Calculations on AgAuAs2Te2 [P2_1] with HSE06 yield a calculated E_g^dir of 0.26 eV.

With HSE06, we obtain for Te2O5 [P21/c] a calculated band gap of 3.3 eV.

With r2SCANh, we obtain for Rb6MnInO6 [P2_1] (remark: the magnetic order is undecided) a largest local moment of 3.08 μ_B, a magnetic polarization J of 0.00 T and an energy of the lowest non-ferromagnetic order relative to the ferromagnetic state of 0.0 meV per magnetic atom.

With r2SCAN+rVV10, we obtain for the (0 1 0) facet of RbKPdP2 [Cmcm] a surface energy per unit area of 0.3 J/m2.

Calculations on FePd [P4/nmm] with r2SCAN yield a density of 9.82 g/cm^3, a decomposition energy (negative if stable) of 9 meV per atom, an E_coh of 4.50 eV/atom and a DOS at the Fermi level of 0.61 per eV per atom.

With HSE06 with spin-orbit coupling, we obtain for Bi2SiO5 [Cmc2_1] a HSE06 spin splitting at the conduction band minimum of 124 meV, a linear spin-splitting coefficient at the conduction band minimum (HSE06) of 0.36 eV Å, a HSE06 Rashba fraction of the CBM spin texture of 8 %, a fraction of the CBM spin texture along a single axis (HSE06) of 77 %, an overall uniaxial spin fraction at the conduction band minimum in HSE06 of 68 % and a valence-band-edge valley splitting calculated with HSE06 of 0.000 meV.

Calculations on HfWNi2B2 [Pmn2_1] with r2SCAN, with independent particles yield a film extinction coefficient at 193 nm of 2.12, a n (film, λ = 193 nm) of 2.07 and a film thickness required to reach an optical density of 3 at 193 nm of 50 nm.

Calculations on NaTaNb2O5F6 [C2/c] with r2SCANh yield a total magnetic moment per atom of 0.0 μB/atom.

With HSE06, we obtain for Si3F10 [P1] an average volume per atom of 20 Å3/atom.

With a photodiode's simulation (drift-diffusion from r2SCAN and HSE06, with an input set by hand), we obtain for sillenite-type Bi12SiO20 (wavelength: 248, thickness: 2000, diameter: 50, bias: 3, gap: HSE06, bands: semilocal, permittivity: 56) (remark: with an input set by hand) a photodiode f_3dB of 0.77 GHz, a photodiode quantum efficiency (QE) at 248 nm of 100 %, a bandwidth × quantum efficiency of 0.77 GHz and a saturation photocurrent per unit area of 221.6 A/cm².

With Boltzmann transport with scattering in proportion to the density of states (r2SCAN's bands fitted to HSE06's, with spin-orbit coupling), we obtain for HgCdTeSe [R3m] (temperature: 300, bands: hse06, doping: 20) a Seebeck coefficient at 300 K and a hole concentration of 10²⁰ cm⁻³ (scattering rate proportional to the DOS) of 11 μV/K.

Calculations on MoOs3Al2 [P-3m1] with HSE06, intrinsic part, bands filled at 300 K yield a spin Hall conductivity σ_SH from the HSE06 hybrid functional of 4 ħ/e S/cm and a collinear spin Hall conductivity from HSE06 with spins parallel to the spin current of 6 ħ/e S/cm.